electron-induced heterolytic cleavage ReOF4 → ReF4⁺ + O⁻ in the gas phase by B2GP-PLYP-D3(BJ)//ωB97X-D3(BJ) (remark: not checked against measurements) => thermochemical threshold E_th(0 K) 14.88 eV
reaction SnF(NH2)3(g) + e⁻ → Sn(NH2)3(g) + F⁻(g) by ωB97M-V//ωB97X-D3(BJ) (remark: not checked against measurements) => thermochemical threshold E_th(0 K) 1.70 eV
gas-phase ionizing electron–AlH(NiPr2) collision yielding AlH + NiPr2⁺ + 2e (fragment ion rearranged) by PBE0-D3(BJ)//ωB97X-D3(BJ) (remark: not checked against measurements) => thermochemical threshold E_th(0 K) 7.62 eV
the gas-phase dissociative ionization e⁻ + CF2Br2 → CF2Br + Br⁺ + 2 e⁻ by r2SCAN-D4//ωB97X-D3(BJ) => thermochemical threshold E_th(0 K) 14.45 eV
gas-phase dissociative electron attachment e⁻ + Ir(hfac)(cod) → Ir(cod)⁻ + hfac, cod: 1,5-cyclooctadiene, hfac: hexafluoroacetylacetonato by r2SCAN-D4//ωB97X-D3(BJ) (remark: not checked against measurements) => thermochemical threshold E_th(0 K) 4.93 eV
F-atom loss on electron ionization of gaseous CHFI2 (products: CHI2⁺ + F + 2 e⁻) by CCSD(T)//ωB97X-D3(BJ) => thermochemical threshold E_th(0 K) 12.12 eV
gas-phase dissociative electron attachment e⁻ + AlH3(NHMe2) → AlH2(NHMe2)⁻ + H by r2SCAN-D4//ωB97X-D3(BJ) (remark: not checked against measurements) => thermochemical threshold E_th(0 K) 3.38 eV
the gas-phase dissociative electron attachment e⁻ + BH2(SiMe3) → BH(SiMe3)⁻ + H by r2SCAN-D4//ωB97X-D3(BJ) (remark: not checked against measurements) => thermochemical threshold E_th(0 K) 3.05 eV
gas-phase dissociative ionization e⁻ + SiMe2(NMe2)2 → SiMe2(NMe2)⁺ + NMe2 + 2 e⁻ by r2SCAN-D4//ωB97X-D3(BJ) (remark: not checked against measurements) => thermochemical threshold E_th(0 K) 9.24 eV
gas-phase EI fragmentation pathway RhBr(CO)2 + e⁻ → Rh(CO)2 + Br⁺ + 2e⁻ by r2SCAN-D4//ωB97X-D3(BJ) (remark: not checked against measurements) => thermochemical threshold E_th(0 K) 15.15 eV
reaction Mo(C4H6)(CO)2(g) + e⁻ → Mo(C4H6)(CO)(g) + CO⁺(g) + 2e⁻, ligand: butadiene by r2SCAN-D4//ωB97X-D3(BJ) (remark: not checked against measurements) => thermochemical threshold E_th(0 K) 16.00 eV
gas-phase ion-pair formation e⁻ + B(vinyl) → B⁺ + C2H3⁻ + e⁻ by PBE0-D3(BJ)//ωB97X-D3(BJ) (remark: not checked against measurements) => thermochemical threshold E_th(0 K) 12.33 eV
the gas-phase dissociative electron attachment e⁻ + SiF3(NMe2) → SiF3⁻ + NMe2 by CCSD(T)//ωB97X-D3(BJ) (remark: not checked against measurements) => thermochemical threshold E_th(0 K) 2.21 eV
the gas-phase dissociative electron attachment e⁻ + IrMeCl → IrMe + Cl⁻ by PBE0-D3(BJ)//ωB97X-D3(BJ) (remark: not checked against measurements; a ground state's spin is unsure) => thermochemical threshold E_th(0 K) -0.11 eV
gas-phase dissociative electron attachment e⁻ + Zn(SiMe3) → Zn + SiMe3⁻ by PBE0-D3(BJ)//ωB97X-D3(BJ) (remark: not checked against measurements) => thermochemical threshold E_th(0 K) -0.08 eV
gas-phase dissociative electron attachment e⁻ + InCl(NEtMe) → InCl + NEtMe⁻ by PBE0-D3(BJ)//ωB97X-D3(BJ) (remark: not checked against measurements) => thermochemical threshold E_th(0 K) 0.03 eV